DFT results

- ordered Mg$_{2}$Sn$_{0.5}$Ge$_{0.5}$O$_{4}$ (F$\bar{4}$3m): PET-OMAD-S (machine-learned potential) K$_{0}$ 153 GPa
- Ga4AsP2Sb (I-4): DFT-PBEsol K$_{0}$ 71 GPa